Calculated properties

DD-PBE0 run on fluorine incorporated in place of oxygen in an amorphous oxide of In, Ga and Zn in the atomic ratio 2:1:2, on a fourfold-coordinated O site with Zn (1.93, 1.93 Å) and In (2.16, 2.22 Å) neighbors in the defect-free host (remark: a learned potential made the glass; not checked against measurements; one site in one model) finished: Fermi level, counted upwards from the conduction band minimum, at which the ion takes two electrons and parts into a neutral O vacancy and a distant ion (charge +1) = 0.68 eV